- Ag2MnV2Te6 (C2/m): r2SCAN+rVV10 principal component of the electric field gradient at the silver site -3.47 ×10²¹ V/m², asymmetry parameter of the electric field gradient at Ag 0.18, principal component of the electric field gradient at the manganese site 2.00 ×10²¹ V/m², asymmetry parameter of the electric field gradient at Mn 0.21, absolute value of the nuclear quadrupole coupling constant of manganese 15.9 MHz, max. NQR freq. (Mn) 4.73 MHz
- YPt4Zn8 (I4/mmm): r2SCAN principal component of the electric field gradient at the yttrium site 4.05 ×10²¹ V/m², asymmetry parameter of the electric field gradient at Y 0.00